| Formula | Symmetry | System | Theory | Remark | Result |
|---|---|---|---|---|---|
| the reactant complex of the gas-phase protolysis Sn(N(CH3)2)4 + N2H4 → Sn(N(CH3)2)3(NH2NH) + HN(CH3)2 | - | singlet | PW6B95-D3(BJ)//ωB97X-D3(BJ) | not checked against measurements | relative enthalpy at 298 K (vs. separated reactants) -27.0 kJ mol⁻¹ |
| a free-standing (001) film of 6 cation layers cut from monoclinic (P21/c) ZrO2 | - | 2×1 cell, bare, doped with 1 Ti for Zr per 54 Å² cell, dopants in the outermost cation layer | r²SCAN+rVV10 | not checked against measurements; the k-mesh can miss a band edge | ionisation energy at the face closer to the dopants 8.02 eV; VBM depth below the far-side vacuum level 8.11 eV; electron affinity of the surface near the dopants 3.88 eV; electron affinity of the far surface 3.98 eV; calculated band gap (counting any surface states) 4.14 eV |
| the reaction Hf(NH3)Cl2* → Hf(NH3)Cl* + Cl* on Hf/N-terminated HfN(100) | - | - | harmonic transition-state theory on rev-vdW-DF2 | this method missed its lab check on barriers | log10 k_fwd (s⁻¹) at 200 °C 2.6; log10 k_fwd (s⁻¹) at 300 °C 4.3; log10 k_fwd (s⁻¹) at 400 °C 5.5 |
| F-bearing amorphous SiO2, rearranged | - | one impact of a neutral 35 eV Ar atom, incident along the normal, aimed at a point 0.1 Å from the highest atom, which is F, on a line that passes 0.10 Å from F 0.8 Å above the top and 1.02 Å from Si 0.4 Å below the top, slab at 0 K, at the moment of the greatest force on the projectile | r²SCAN+rVV10 on r²SCAN geometries | not checked against measurements; one trajectory, not a mean; a learned potential made the glass | potential energy change ΔE_pot from the resting slab and far-off projectile 14.07 eV |
| amorphous 2:1:3 indium-gallium-zinc oxide | - | O atom (bonded to 1 In, 1 Ga and 2 Zn; 2.91 Å from the defect) at an O vacancy (charge 0; the missing O was bonded to 3 In and 1 Zn; nearest metals In at 1.9 Å, Zn at 2.3 Å, In at 2.4 Å, In at 2.5 Å and Zn at 2.8 Å) | LAK on r²SCAN geometries | such values missed their lab check; a learned potential made the glass; it may ionize in a larger cell | ¹⁷O QCC (C_Q) -2.18 MHz |
| the reaction Si2H6* → SiH3SiH2* + H* on Ni-terminated δ-Ni2Si(100) (axes b < a < c) precovered with 2.9 CH2CHCH2 per nm² | - | 1.05 nm² cell | harmonic transition-state theory on rev-vdW-DF2 | this method missed its lab check on clean surfaces' barriers; the layer rearranges into a higher form than its reference, and a lower one may exist; an adsorbate has partly split | log10 of the backward rate constant in site⁻¹ s⁻¹ at 300 °C and unit coverages 10.6 |
| TaB2 | P6/mmm | Ag on Ta's site | r²SCAN | - | Bader charge on Ag 0.37 e; local magnetic moment on Ag 0 Bohr magnetons; defect relaxation volume 3.4 Å3; nearest Ag–B separation 2.38 Å; nearest Ag–Ta separation 2.94 Å |
| reaction Ir(C2H4)2(Cp)* → Ir(C2H4)(Cp)* + C2H4* on Ir(211) precovered with 5.5 H per nm² | - | A = 1.82 nm² | rev-vdW-DF2 | - | Ir-C separation at the saddle point for the dissociating bond 2.32 Å; abs(ν_imag) at the TS, rigid slab 275 cm^-1; Q_ads^TS (Bader, net) -0.23 e; ΔZPE‡ (forward) -0.01 eV |
| an O vacancy near the interface of SiO2 on Si0.5Ge0.5(001) strained to Si | - | 0.4 Å into the amorphous SiO2 from interface 1, at a site bonded to 2 Si | HSE06 | one site in one model; one charge is only metastable; this method missed its lab check | thermodynamic transition level ε(+2/0) relative to the valence band maximum of amorphous SiO2 2.46 eV; trap depth below the conduction band of amorphous SiO2, +2/0 transition 5.01 eV; (+1/0) charge transition level above the VBM of Si0.5Ge0.5 -3.00 eV; (+1/0) charge transition level below the CBM of Si0.5Ge0.5 3.74 eV; thermodynamic transition level ε(+1/0) relative to the valence band maximum of amorphous SiO2 1.01 eV; trap depth below the conduction band of amorphous SiO2, +1/0 transition 6.46 eV |
| tellurobismuthite (dibismuth tritelluride) | - | point defect Ag_{Bi} | r²SCAN+rVV10 with HSE06 band edges | a further charge may be stable; this method missed its lab check | highest stable charge state 0.00 e; lowest charge state that is stable -2 e |
| 4H-SiC(000-1) surface with every top C atom bearing one H, once 6.1 HF/nm² have been adsorbed | - | removal of one surface atom as SiF4(g), cell area 0.98 nm² | rev-vdW-DF2//r²SCAN+rVV10 | not checked against measurements; a rebuilt layer, which a real surface needn't reach; an upper bound; on the hexagonally stacked one of this polytype's two terraces | lowest removal energy found among the sites, with any ligands supplied by the surface 2.78 eV |
| amorphous indium zinc oxide with an atomic In:Zn ratio of 1:5 | - | O atom (bonded to 4 Zn; 2.97 Å from the defect) at an O vacancy holding two H (charge +2; as one H on metal and a hydroxyl; the missing O was bonded to 2 In and 2 Zn; nearest metals Zn at 1.8 Å, In at 2.4 Å, In at 2.4 Å, Zn at 2.8 Å and Zn at 3.6 Å) | r²SCAN | not checked against measurements; a learned potential made the glass; without the cell's charged background, about 0.2 eV higher per unit of positive charge; with the core hole its sign may differ | O 1s binding energy shift without final-state effects, relative to the O average in the defect-free film 0.43 eV; initial-state chemical shift of the O 1s XPS binding energy from the same atom's defect-free value 0.11 eV |
| nickel disilicide (NiSi2) | Fm-3m, no. 225 | W_{i} diffusion | RPBE on r²SCAN geometries | not checked against measurements | 3D migration barrier 4.96 eV; formation energy of the highest transition state for W migration, referenced to bulk W 5.75 eV |
| ordered Hf0.5Zr0.5O2 | Pc, no. 7 | point defect S_{O}, polar orthorhombic phase, Hf and Zr in alternate (001) planes, charge -1, spin 1/2, on the O site with 1 Hf and 2 Zr at a mean 2.11 Å, about C1 symmetry, nucleus: Hf with 7 O at 2.06 to 2.24 Å, 3.29 Å from the atom with the most spin | PBEsol on HSE06 geometries | hardly checked against measurements for such a metal; the isotropic part lacks core polarization | ¹⁷⁷Hf isotropic hyperfine parameter a_iso 14.9 MHz; ¹⁷⁷Hf anisotropic hyperfine parameter b (A∥ = a + 2b) -0.98 MHz |
| short-circuited Rh/o-Hf0.5Zr0.5O2/Rh heterostructure (polar Pca2_1 phase, all layers (111)-oriented) | - | 6 cation planes thick, ordered alloy, fcc Rh strained to fit the film, abrupt single-domain model, polarization counted from cubic fluorite, with 1/2 H added for each outermost cation at its top interface, polarized away from the top interface | RPBE on r²SCAN+rVV10 geometries | not checked against measurements; includes any change in the interface's reconstruction | interface hydrogenation energy with respect to the stoichiometric interface and H2 at 0 K, with no corrections applied -0.10 eV per H added |
| monoclinic zirconium(IV) oxide | - | Si_{Zr}–Si_{Zr} center, charge +1, spin 1/2, about C1 symmetry, nucleus: Zr with 7 O at 2.05 to 2.26 Å, 2.21 Å from the atom with the most spin | HSE06 | the isotropic part is numerically unsure by about 3 MHz; the isotropic part lacks core polarization | ⁹¹Zr principal hyperfine coupling constant of smallest magnitude 10.1 MHz; intermediate-magnitude principal value of the ⁹¹Zr hyperfine tensor 10.6 MHz; largest-magnitude principal value of the ⁹¹Zr hyperfine tensor 12.5 MHz |